First-principles data

Calculations on the reaction [C2H5O]* + Ru(tmm)(CO)3 → [C2H5O]Ru(tmm)(CO)2* + CO (Ru(tmm)(CO)3 = tricarbonyl(trimethylenemethane)ruthenium) at a full inhibitor layer of ethanol (bound by EtOH + OH* → C2H5O* + H2O; 5.9 per nm²), less one molecule per cell, on amorphous HfO2 surface with an OH density of 6.7 nm⁻² (1.19 nm² cell) with rev-vdW-DF2//r2SCAN+rVV10 (remark: not checked against measurements; a higher saddle may lie on the way; from a constrained structure, not a true saddle; one patch of a glass that a learned potential made; the constraint may raise the top) yield a transition-state energy relative to the separated reactants of 2.93 eV and a surface reaction barrier starting from the adsorbed state of 3.43 eV.

Calculations on the reaction [C8H11O2Si]* + Ru(tmm)(CO)3 → [C8H11O2Si]Ru(tmm)(CO)2* + CO (Ru(tmm)(CO)3 = tricarbonyl(trimethylenemethane)ruthenium) at a full inhibitor layer of trimethoxy(phenyl)silane (bound by SiPh(OMe)3 + H* → SiC8H11O2* + CH4O; 2.1 per nm²), less one molecule per cell, on amorphous SiO2 surface with an OH density of 4.1 nm⁻² (1.45 nm² cell) with HSE06-D3(BJ)//r2SCAN+rVV10 (remark: not checked against measurements; an unconfirmed saddle; one patch of a glass that a learned potential made; the reference layer relaxed to a lower form; the slab has a lower form) yield a transition-state energy relative to the separated reactants of 1.64 eV and a surface reaction barrier starting from the adsorbed state of 2.48 eV.

With r2SCAN on r2SCAN+rVV10 geometries, we obtain for the reaction B-O + HF → B-F + H-O of one molecule with one B-O bond in borophosphosilicate glass (BPSG) with 3 B and 2 P atoms per 14 Si atoms (Si28B6P4O75 cell) (at one 1.36 Å bond picked for a low transition state, with the attacked B bonded to 3 O, and the leaving O to 1 B and 1 Si at an angle of 139° to the bond) (remark: barely checked against measurements; the glass is a bond-switching model; probably about 0.2 eV too low, to judge by coupled cluster on molecules; the attacked bond doesn't fully break) an E_TS (vs. free gas + empty glass) of 0.66 eV and a reaction barrier measured from the molecule's most stable state beside the bond of 1.00 eV.

Calculations on the reaction N-H* + Hf(MeCp)2Me2 → N-Hf(MeCp)2Me* + CH4 (Hf(MeCp)2Me2 = dimethylbis(methylcyclopentadienyl)hafnium) at a full inhibitor layer of acetylacetone (enol) (bound by Hacac + NH2* → C5H7O2* + NH3; 3.4 per nm²), less one molecule per cell, on a-Si3N4 surface bearing 4.3 NH2 groups and 4.3 NH groups per nm² (1.16 nm² cell) with r2SCAN+rVV10 (remark: not checked against measurements; its edge-sharing tetrahedra may be unusually reactive; one patch of a glass that a learned potential made; the slab has a lower form) yield a transition-state energy relative to the separated reactants of 1.61 eV, a surface reaction barrier starting from the adsorbed state of 2.51 eV, an inhibitor-induced shift in transition-state energy (inhibited minus uninhibited surface, each at its best site) of 1.49 eV and a ΔE_rxn (separated reactants → separated products) of -0.22 eV.

Calculations on the reaction O-H* + HfCl4 → O-HfCl3* + HCl at a full inhibitor layer of bis(dimethylamino)dimethylsilane (bound by SiMe2(NMe2)2 + 2 H* → SiC4H13N* + C2H7N; 2.0 per nm²), less one molecule per cell, on model native oxide of W: a-WO3, 4.1 OH nm⁻² (1.46 nm² cell) with rev-vdW-DF2//r2SCAN+rVV10 (remark: not checked against measurements; an unconfirmed saddle; one patch of a glass that a learned potential made) yield a transition-state energy relative to the separated reactants of -1.16 eV, a surface reaction barrier starting from the adsorbed state of 0.57 eV and an inhibitor-induced shift in transition-state energy (inhibited minus uninhibited surface, each at its best site) of -0.56 eV.

Calculations on the reaction Mo(cht)(CO)3 → C10H7MoO3* + H* (by C-H scission; Mo(cht)(CO)3 = tricarbonyl(cycloheptatriene)molybdenum) on clean (111) surface of platinum (1.07 nm² cell) with RPBE//r2SCAN+rVV10 (remark: r2SCAN+rVV10 missed its lab check on barriers; crowded by its periodic images; its electronic state is in doubt) yield a transition-state energy relative to the separated reactants of 0.60 eV.

With HSE06-D3(BJ)//r2SCAN+rVV10, we obtain for the reaction O-H* + HfCl4 → O-HfCl3* + HCl (first ligand exchange) on amorphous InGaZnO4 surface with an OH density of 6.9 nm⁻² (1.16 nm² cell) (remark: r2SCAN+rVV10 missed its lab check on barriers; one patch of a glass that a learned potential made) a transition-state energy relative to the separated reactants of -1.71 eV and a reverse barrier from the adsorbed products of 0.26 eV.

Calculations on the reaction MoCl5 → MoCl4* + Cl* at a full inhibitor layer of hexafluoroacetylacetone (enol) (bound by Hhfac + OH* → C5HO2F6* + H2O; 2.7 per nm²), less one molecule per cell, on amorphous Al2O3 surface with an OH density of 7.2 nm⁻² (1.11 nm² cell) with optB88-vdW//r2SCAN+rVV10 (remark: not checked against measurements; one patch of a glass that a learned potential made; the slab has a lower form) yield a transition-state energy relative to the separated reactants of -0.46 eV, a surface reaction barrier starting from the adsorbed state of 0.51 eV and an inhibitor-induced shift in transition-state energy (inhibited minus uninhibited surface, each at its best site) of 1.13 eV.

With r2SCAN+rVV10, we obtain for the reaction Mo(NtBu)2(NMe2)2 → Mo(NtBu)2(NMe2)* + NMe2* (Mo(NtBu)2(NMe2)2 = bis(tert-butylimido)bis(dimethylamido)molybdenum) at a full inhibitor layer of butylphosphonic acid (bound by BuPO3H2 → PC4H10O3* + ½ H2; 5.4 per nm²) on clean (110) surface of tungsten (1.48 nm² cell) (remark: not checked against measurements; a surface atom is drawn up, over an unknown barrier; from a constrained structure, not a true saddle; its electronic state is in doubt) a transition-state energy relative to the separated reactants of 10.87 eV, a surface reaction barrier starting from the adsorbed state of 11.59 eV and an inhibitor-induced shift in transition-state energy (inhibited minus uninhibited surface, each at its best site) of 16.31 eV.

With r2SCAN+rVV10, we obtain for the reaction Ru(tmm)(CO)3 → Ru(tmm)(CO)2* + CO* (Ru(tmm)(CO)3 = tricarbonyl(trimethylenemethane)ruthenium) at a full inhibitor layer of benzotriazole (bound by benzotriazole → C6H4N3* + ½ H2; 5.0 per nm²), less one molecule per cell, on TiN (100), bare (1.78 nm² cell) (remark: not checked against measurements; a higher saddle may lie on the way; from a constrained structure, not a true saddle) a transition-state energy relative to the separated reactants of 2.36 eV, a surface reaction barrier starting from the adsorbed state of 2.81 eV and an inhibitor-induced shift in transition-state energy (inhibited minus uninhibited surface, each at its best site) of 3.13 eV.

With r2SCAN+rVV10, we obtain for the reaction [C2F3O2]* + HfCl4 → Cl* + [C2F3O2]HfCl3* at a full inhibitor layer of CF3COOH (bound by CF3COOH → C2O2F3* + ½ H2; 6.3 per nm²) on clean (0001) surface of ruthenium (1.57 nm² cell) (remark: not checked against measurements; a higher saddle may lie on the way; from a constrained structure, not a true saddle) a transition-state energy relative to the separated reactants of 1.30 eV and a surface reaction barrier starting from the adsorbed state of 1.65 eV.

With optB88-vdW//r2SCAN+rVV10, we obtain for the reaction Hf(NMe2)4 → C8H23HfN4* + H* (by C-H scission; Hf(NMe2)4 = tetrakis(dimethylamido)hafnium) at a full inhibitor layer of 3-hexyne (bound by hexyne → C6H9* + ½ H2; 3.3 per nm²), less one molecule per cell, on clean (110) surface of molybdenum (1.54 nm² cell) (remark: not checked against measurements) a transition-state energy relative to the separated reactants of -0.20 eV, a surface reaction barrier starting from the adsorbed state of 0.84 eV, an inhibitor-induced shift in transition-state energy (inhibited minus uninhibited surface, each at its best site) of 2.58 eV and a ΔE_rxn (separated reactants → adsorbed products) of -1.09 eV.

Calculations on the reaction O-[C5H13O2Si]* + MoO2Cl2 → O-MoOCl2(O[C5H13O2Si])* at a full inhibitor layer of trimethoxy(propyl)silane (bound by Si(nPr)(OMe)3 + H* → SiC5H13O2* + CH4O; 2.3 per nm²) on hydroxylated m-ZrO2(-111) with 4.5 bridging OH/nm² (1.33 nm² cell) with r2SCAN+rVV10 (remark: not checked against measurements; from a constrained structure, not a true saddle; the true top may be higher) yield a transition-state energy relative to the separated reactants of 0.41 eV and a surface reaction barrier starting from the adsorbed state of 0.77 eV.

With r2SCAN+rVV10, we obtain for the reaction HfCl4 → HfCl3* + Cl* on OH-terminated hexagonal La2O3(0001) at a coverage of 10.0 OH nm⁻² (1.20 nm² cell) (remark: this method missed its lab check on barriers; other bonds change too; the slab has a lower form; the surface has many forms, and lower ones may exist) a transition-state energy relative to the separated reactants of -3.19 eV.

With PBE0-D3(BJ) on r2SCAN+rVV10 geometries, we obtain for the reaction Si-Si + HF → Si-F + H-Si of one molecule with one Si-Si bond in hydrogenated amorphous SiC with 42 atomic percent hydrogen (simulated as Si40C44H60) (at one 2.21 Å bond picked as typical, with the attacked Si bonded to 1 H, 2 C and 1 Si, and the leaving Si to 3 C and 1 Si at angles of 88°, 100° and 115° to the bond) (remark: barely checked against measurements; the glass is a bond-switching model; other bonds change too; probably about 0.2 eV too low, to judge by coupled cluster on molecules; the attacked bond doesn't fully break) an E_TS (vs. free gas + empty glass) of 1.77 eV and a reaction barrier measured from the molecule's most stable state beside the bond of 2.10 eV.

With r2SCAN on r2SCAN+rVV10 geometries, we obtain for the reaction Si-CH3 + HCl → Si-Cl + CH4 of one molecule with one Si-CH3 bond in porous methylated silica glass (SiCOH) containing two CH3 groups per three Si (modeled by Si27C18O45H54) (lowest found in a search over such bonds) (remark: barely checked against measurements; the glass is a bond-switching model; probably about 0.2 eV too low, to judge by coupled cluster on molecules) an E_TS (vs. free gas + empty glass) of 1.60 eV.

With r2SCAN on r2SCAN+rVV10 geometries, we obtain for the reaction Si-O + HF → Si-F + H-O of one molecule with one Si-O bond in fluorosilicate glass (SiOF) with 7% F (modelled as Si36F8O68) (at one 1.63 Å bond picked for a low transition state, with the attacked Si bonded to 4 O, and the leaving O to 2 Si at an angle of 132° to the bond) (remark: barely checked against measurements; the glass is a bond-switching model; probably about 0.2 eV too low, to judge by coupled cluster on molecules; the highest of 2 saddles) an E_TS (vs. free gas + empty glass) of 0.71 eV and a reaction barrier measured from the molecule's most stable state beside the bond of 1.08 eV.

With rev-vdW-DF2 on r2SCAN+rVV10 geometries, we obtain for the reaction Si-O + H2O → Si-OH + H-O of one molecule with one Si-O bond in vitreous Si4O5N2 (at one 1.61 Å bond picked as typical, with the attacked Si bonded to 3 O and 1 N, and the leaving O to 2 Si at an angle of 149° to the bond) (remark: barely checked against measurements; a learned potential made the glass; probably about 0.2 eV too low, to judge by coupled cluster on molecules) an E_TS (vs. free gas + empty glass) of 1.87 eV and a reaction barrier measured from the molecule's most stable state beside the bond of 1.89 eV.

With PBE0-D3(BJ) on r2SCAN+rVV10 geometries, we obtain for the reaction S-S + HF → S-F + H-S of one molecule with one S-S bond in vitreous GeS2 (at one 2.05 Å bond picked as typical, with the attacked S bonded to 1 S and 1 Ge, and the leaving S to 2 S at an angle of 107° to the bond) (remark: barely checked against measurements; a learned potential made the glass; other bonds change too; probably about 0.2 eV too low, to judge by coupled cluster on molecules; the highest of 2 saddles; a higher saddle may lie on the way) an E_TS (vs. free gas + empty glass) of 2.61 eV and a reaction barrier measured from the molecule's most stable state beside the bond of 2.90 eV.

Calculations on the reaction [C4H9S]* + Hf(NMe2)4 → NMe2* + [C4H9S]Hf(NMe2)3 (Hf(NMe2)4 = tetrakis(dimethylamido)hafnium) at a full inhibitor layer of butanethiol (bound by BuSH → C4H9S* + ½ H2; 6.1 per nm²), less one molecule per cell, on clean (111) surface of copper (1.48 nm² cell) with optB88-vdW//r2SCAN+rVV10 (remark: not checked against measurements; a surface atom is drawn up, over an unknown barrier; an inhibitor lifts off the surface, over an unknown barrier; from a constrained structure, not a true saddle) yield a transition-state energy relative to the separated reactants of 2.00 eV and a surface reaction barrier starting from the adsorbed state of 2.94 eV.

Calculations on the reaction Mg-O + H2O → Mg-OH + H-O of one molecule with one Mg-O bond in amorphous CaMgSi2O6 (at one 1.91 Å bond picked as typical, with the attacked Mg bonded to 4 O, and the leaving O to 1 Si, 1 Mg and 1 Ca at angles of 98° and 142° to the bond) with r2SCAN+rVV10 (remark: barely checked against measurements; a learned potential made the glass; other bonds change too; probably about 0.2 eV too low, to judge by coupled cluster on molecules; the search is unsure in glasses with a metal; the attacked bond doesn't fully break) yield an E_TS (vs. free gas + empty glass) of 1.08 eV.